Calculated properties

Q: What does GGA-PBEsol give for Rh1 Ru3 (P-6m2) (-1.5% (0001) biaxial strain)?
A: The density of states within about 0.2 eV of the Fermi level is 0.830 states/eV per atom, the mean Fermi velocity is 5.573 10⁵ m/s, the energy relative to the unstrained cell is 13.35 meV/atom and the mean in-plane stress, positive in tension is -11.17 GPa.

Task: estimate the WC result for GaAlNAs (P3m1) (on the lattice of GaAlNP).
Answer: density of states within about 0.2 eV of the Fermi level 0.101 states/eV per atom

Task: estimate the GGA-PBE result for YSc2BN4 (I-4m2) (remark: doubtful).
Answer: density of states within about 0.2 eV of the Fermi level 0.051 states/eV per atom

Q: What does revPBE give for Au2 Cu1 In1 Sn1 (P3m1) (-1.5% (11-20) biaxial strain)?
A: The density of states within about 0.2 eV of the Fermi level is 0.300 states/eV per atom.

Task: estimate the GGA-PBE result for Pt3 S1 Se3 Te2 (P3m1) (+1.5% (0001) biaxial strain) (remark: doubtful).
Answer: density of states within about 0.2 eV of the Fermi level 0.292 states/eV per atom

Task: estimate the DFT-LDA result for Cl1 N1 Nb1 (Pmn21).
Answer: density of states within about 0.2 eV of the Fermi level 0.390 states/eV per atom

Task: estimate the rev-vdW-DF2 result for Cu1 Ge2 O5 Sn1 (P3m1) (+0.5% (0001) biaxial strain).
Answer: density of states within about 0.2 eV of the Fermi level 0.253 states/eV per atom, spin polarisation near the Fermi level -33.88 %, largest spin moment on one atom 0.136 μB, energy relative to the unstrained cell 0.493 meV/atom and mean in-plane stress, positive in tension 1.217 GPa

Q: What does GGA-PBE give for Nb1 V1 (Cmmm) (ε_biax = +2.4% in the (010) plane, all other strains zero)?
A: The density of states within about 0.2 eV of the Fermi level is 1.794 states/eV per atom, the mean Fermi velocity is 3.683 10⁵ m/s, the energy relative to the unstrained cell is 19.83 meV/atom and the mean in-plane stress, positive in tension is 7.909 GPa.

Task: estimate the GGA-PBE result for Mo1 Si4 Ti2 V1 (Pmm2) (+1.5% (010) biaxial strain).
Answer: density of states within about 0.2 eV of the Fermi level 0.656 states/eV per atom, energy relative to the unstrained cell 4.256 meV/atom and mean in-plane stress, positive in tension 2.924 GPa

Task: estimate the GGA-PBEsol result for Au1 Cu4 Pd3 (Pmm2) (uniaxial strain ∥ [001]: -2%) (remark: doubtful: the k-mesh, or the interpolation on it, may be too coarse).
Answer: density of states within about 0.2 eV of the Fermi level 0.414 states/eV per atom

Q: What does PBE+D3(BJ) give for Bi1 C2 Nb1 (P3m1)?
A: The density of states within about 0.2 eV of the Fermi level is 0.428 states/eV per atom.

Task: estimate the GGA-PBE result for Au1 Mn1 Zr1 (C2/m) (-3% (010) biaxial strain).
Answer: density of states within about 0.2 eV of the Fermi level 0.909 states/eV per atom, spin polarisation near the Fermi level -4.17 % and largest spin moment on one atom 3.179 μB